First-principles data

crystal & symmetry & case & theory & isotropic ¹³C hyperfine coupling a [MHz] & axial ¹³C hyperfine coupling b (A∥ = a + 2b) [MHz] & net spin on the atom (in its Voronoi cell) [electrons] \\
\hline
C & Fd-3m & F on C's site, charge -1, spin 1, about C3v symmetry, nucleus: C with 4 C at 1.48 to 1.56 Å, 1.48 Å from the atom with the most spin, mean of 6 alike & DD-PBE0 on HSE06 geometries & -9.84 & 0.66 & -0.003 \\
4H-SiC & - & Vac$_{C}$ defect, 4H polytype, charge -1, spin 1/2, on the quasi-cubic site of C, about Cs symmetry, nucleus: C with 4 Si at 1.86 to 1.89 Å, 3.73 Å from the atom with the most spin, mean of 2 alike & PBEsol on HSE06 geometries & 1.37 & 1.09 & 0.010 \\